| compound | space group | system | method | remark | result |
|---|---|---|---|---|---|
| Al3Sc | Pm-3m | interstitial Br, most stable site, Br takes a site of Al and pushes that atom out, Br next to 9 Al and 4 Sc, host Al displaced off the lattice sites, Br taken from HBr with release of H2 | RPBE on rescaled r²SCAN geometries | not checked against measurements | heat of solution without zero-point correction 4.68 eV; energy of dissolution (r2SCAN ZPVE included) 4.67 eV |
| hydroxylated (101) face of α-cristobalite (SiO2) bearing 4.9 Q³ silanols per nm² | - | etch step (*O)2SiF2 + HCl(g) + NH3(g) → (*O)SiClF2 + *OH + NH3(g) (HCl breaking the Si-O back bond, with NH3 as the proton's relay; once the site has reacted with 1 HF), lateral cell size: 1.63 nm² | HSE06-D3(BJ)//r²SCAN+rVV10 with a ωB97M-V cluster correction | not checked against measurements; a better way to the gas may need less | E_des of the gaseous product 0.67 eV |
| cubic GaP | - | Hf replacing Ga (Hf_Ga), charge 0, spin 1/2, about D2 symmetry, nucleus: P with 3 Ga at 2.35 to 2.36 Å and 1 Hf at 2.49 Å, 2.49 Å from the atom with the most spin, mean of 4 alike | r²SCAN on HSE06 geometries | the isotropic part lacks core polarization | isotropic component of the phosphorus-31 hyperfine tensor -43.6 MHz; b(³¹P) (A∥ = a + 2b) 1.66 MHz |
| solution-phase reaction HF + Si(OH)2(OSiH3)(CH2NH2) → SiF(OH)2(CH2NH2) + SiH3(OH) (solvent: water) | - | solutes in molecular (undissociated) form, 1 M in pure water, implicit solvation only | ωB97M-V/SMD//B3LYP-D4 | checked against only a few measurements; the continuum hydrates HF too weakly | change in Gibbs energy on reaction at 25 °C -30.9 kJ/mol; reaction electronic energy -24.1 kJ/mol |